Simulation summary

formula  case  theory  remark  final-state Ti–O bond length (new bond) [Å]
α-cristobalite SiO2(101) with 4.9 single silanols per nm²  reaction Sn-O-H* + Ti(OMe)4 → Sn-O-Ti(OMe)3* + MeOH (next cycle's ligand exchange; following O-H* + SnCl4 → O-SnCl3* + HCl and then O-SnCl3* + H2O → O-SnCl2(OH)* + HCl and then O-SnCl2(OH)* + H2O → O-SnCl(OH)2* + HCl and then O-SnCl(OH)2* + H2O → O-Sn(OH)3* + HCl; the grafted Sn is bonded to one O and one OH of the surface), 1.63 nm² cell  r²SCAN+rVV10  other bonds change too; the starting surface has a lower form  1.80